Simulation summary

| Compound | Symmetry | Functional | Volume-specific absorption cross-section σ_abs/V of a small sphere in H₂O (400–700 nm) [μm²/μm³] | Volume-specific absorption cross-section σ_abs/V of a small sphere in H₂O (700–1350 nm) [μm²/μm³] |
|---|---|---|---|---|
| AgInGaBi | F-43m | r²SCAN | 5.3 | 1.6 |
| Ag2HgGeTe4 | #121 | r2SCAN+rVV10 | 9.1 | 4.9 |
| HfFeGe | #139 | r²SCAN | 16 | 6.2 |
| Y2Ir3Pd2B4 | Fmmm | r²SCAN | 17 | 6.8 |
| Cu4ZnAl3 | #51 | r²SCAN | 8.5 | 4.3 |
| BaZn2F7 | #65 | r²SCAN | 6.5 | 20 |
| LaIn2Bi | P4/mmm | r2SCAN+rVV10 | 17 | 3.2 |
| ScMg2Pd2Zn | Pmc21 | r²SCAN | 22 | 4.3 |